Q: What does r²SCAN give for the (110) face of CsRb₃ in Fm3̄m, no. 225 (slab thickness = 4.0 Å) (remark: doubtful: the k-mesh, or the interpolation on it, may be too coarse)?
A: The DOS near EF (about ±0.2 eV) is 0.810 states/eV per atom.

Task: estimate the PW91 result for the (110) surface of ZrTaC2 in P4/mmm (9.2 Å film).
Answer: DOS near EF (about ±0.2 eV) 0.230 states/eV per atom